Calculated properties

[r2SCAN meta-GGA] TaNi9In2 (space group P4/mmm): shortest Ni–Ni distance = 2.54 Å, closest Ta–Ni contact distance = 2.54 Å, closest Ni–In contact distance = 2.60 Å
[r2SCAN meta-GGA] rhombohedral YNiIr₂Al₄ (space group R3̄m), 193Ir Mössbauer resonance: isomer shift at Ir nuclei with respect to a metallic Ir absorber = 0.74 mm/s
[r2SCAN meta-GGA] trigonal BaScHO₂ (space group P3₂21): in-plane electron effective mass m*ab = 1.8 m_0, electron effective mass along c = 2.1 m_0
[r2SCAN+rVV10] hexagonal WMo₃Te₂S₆ (space group P6̄m2): DOS(EF) (with SOC) = 0.07 per eV per atom
[r2SCAN+rVV10] Sr8Ag2N (space group C2/m): bulk modulus B0 = 19 GPa
[r2SCAN meta-GGA] orthorhombic La₂AgGa₃ (space group Fmmm): CIELAB lightness L* = 74, color coordinate a* = -1, CIELAB b* (+ yellow, − blue) = 2, C* value in CIELAB color space = 3
[r2SCAN meta-GGA] rhombohedral Sr₄MgIn₂ (space group R3̄m): atomic volume = 38.2 Å3/atom
[r2SCAN meta-GGA] RbPtIrO6 (space group P312): in-plane electron effective mass m*ab = 0.86 m_0, electron effective mass along c = 22 m_0